Calculated properties

Task: estimate the HSE06 result for a (110) film of Sc2FePt (about 11 Å thick, with Co for the outermost Fe).
Answer: work function Φ 3.85 eV

Task: estimate the HISS result for the NiCaSi$_{2}$(11-20) surface (space group P6$_{3}$/mmc) (9.6 Å thick film).
Answer: work function Φ 4.09 eV

Q: What does PET-OMat-S (machine-learned potential) give for the point defect V$_\text{In}$[0] in SnIn$_{2}$Au$_{6}$ (space group C2/m) (pure-element reservoirs, 27-atom supercell)?
A: The formation energy is 0.93 eV.

Q: What does BLYP give for the point defect Ru$_\text{W}$ in WGe$_{2}$ (space group I4/mmm) (1-in-9 replacement)?
A: The density of states within about 0.4 eV of the Fermi energy is 0.298 states/eV per atom.

Q: What does vdW-DF-cx give for Pd$_{13}$Si$_{2}$ (space group P-1)?
A: The density of states within about 0.4 eV of the Fermi energy is 0.844 states/eV per atom.

Task: estimate the HSE06 result for the point defect V$_\text{B}$[0] (site 2 of 3) in InB$_{3}$N$_{4}$ (space group P3m1) (pure-element reservoirs, 32-atom supercell) (remark: doubtful: it includes the strain energy of another functional's geometry).
Answer: formation energy 7.87 eV

Task: estimate the r2SCAN+rVV10 result for the point defect Cd$_\text{Al}$ in beta-AlAgO$_{2}$ (1-in-8 replacement).
Answer: energy of substitution 7.29 eV

Task: estimate the PET-OMAD-S (machine-learned potential) result for MgCu2GeTe4 (space group I-42m).
Answer: VRH shear modulus G 17.65 GPa, Young's modulus (Voigt–Reuss–Hill average) 47.26 GPa, single-crystal elastic constant C11 64.28 GPa, single-crystal elastic constant C12 42.97 GPa, single-crystal elastic constant C13 41.19 GPa and single-crystal elastic constant C33 61.48 GPa

Task: estimate the MACE-MPA-0 (machine-learned potential) result for Al$_{6}$NiTi$_{3}$ (space group Amm2).
Answer: Debye temperature derived from elastic moduli 464.2 K

Task: estimate the LDA result for the point defect N$_\text{i}$[0] in Al$_{2}$CuMo (space group Cmmm) (supercell size: 32 atoms).
Answer: density of states within about 0.4 eV of the Fermi energy 0.379 states/eV per atom

Task: estimate the PBEsol result for a slab model of the (100) surface of IrLa$_{3}$ (≈11 Å thick, La → Ce substitution at the outermost La sites).
Answer: magnetic moment 0.11 μ_B/atom

Task: estimate the HSE06 result for the Sr$_{4}$Sb$_{2}$N(100) surface (space group I4/mmm) (7.5 Å thick film).
Answer: work function Φ 3.20 eV

Task: estimate the PBEsol+DMFT result for the point defect Au$_\text{Ba}$[0] in Au$_{4}$Pd$_{2}$Ba (space group I4/mmm) (supercell size: 28 atoms).
Answer: maximum long-time d-shell magnetic moment in the paramagnetic phase 0.021 μ_B and largest instantaneous d-shell magnetic moment 0.614 μ_B

Q: What does r2SCAN give for the PtCo$_{2}$Rh(100) surface (space group I-4m2) (7.4 Å thick film)?
A: The average nearest-neighbour interatomic distance is 2.551 Å, the film thickness t from the outermost nuclear positions is 5.647 Å and the minimum interatomic distance is 2.532 Å.

Q: What does PBEsol give for NiCo$_{4}$Ru (space group Amm2)?
A: The longitudinal sound speed in the polycrystalline material is 6.446 km/s, the v$_{t}$ (polycrystal) is 3.519 km/s and the Debye temperature derived from elastic moduli is 527.1 K.

Q: What does OFR2 give for PbY$_{13}$As$_{7}$Sb$_{7}$ (space group R3)?
A: The density of states within about 0.4 eV of the Fermi energy is 0.221 states/eV per atom.